SrAg2Si2 in I4/mmm by DFT (r2SCAN) → resistivity from phonons at 300 K (in the basal plane) 12.23 μΩ cm, resistivity from phonons at 300 K (along c) 7.731 μΩ cm, electron-phonon coupling constant λ 0.260, electrons' mean free path at 300 K 15.29 nm
GeH<sub>3</sub>Cl in Cmc2<sub>1</sub>, pressure: 4.5 GPa by HSE06+D3 → calculated band gap 5.88 eV
Sr<sub>3</sub>OS<sub>2</sub> in P-3m1 by DFT (r2SCAN) → mean electron mass 0.45 m_e
BiMgRaH in P3m1 by mTASK → hole mass (harmonic mean over directions) 0.398 m_e
AlPdO<sub>2</sub> in R-3m by hybrid DFT (HSE06) → elastic constant C33 683.7 GPa, elastic constant C44 60.33 GPa, Poisson's ratio (Hill average) 0.279, longitudinal speed of sound in a polycrystal 7.284 km/s, transverse speed of sound in a polycrystal 4.036 km/s, elastic Debye temperature 614.9 K
GaCuPdTi in F-43m by RPA@PBEsol (remark: doubtful: it includes the strain energy of another functional's geometry) → energy of formation -0.52 eV/atom
Ga<sub>2</sub>InAg in Pmm2, using the AgInSn<sub>2</sub> cell parameters by DFT-PBEsol (remark: doubtful) → density of states within about 0.2 eV of the Fermi level 0.510 states/eV per atom, mean Fermi velocity 7.799 10⁵ m/s
Cd3PbS4 in Pm-3m by DFT (r2SCAN) → density of states within about 0.4 eV of the Fermi level 0.104 states/eV per atom, highest zone-centre vibration of the computed cell 223.6 cm⁻¹
GaAuSe<sub>2</sub> in P-4m2, using the AgGaSe<sub>2</sub> cell parameters by hybrid DFT (HSE06) → calculated band gap 0.00 eV
CaPbHf2O6 in Imm2 by r2SCAN+rVV10 → hole mass (harmonic mean over directions) 1.721 m_e
MgCdSSe in R3m, -2.25% biaxial strain in the (0001) plane, other dimensions held by DD-RSH-CAM → calculated band gap 2.86 eV
Zr<sub>3</sub>Sb in Pmmn by PET-MAD-S 1.6 (machine-learned potential) → volume 22.3 Å³/atom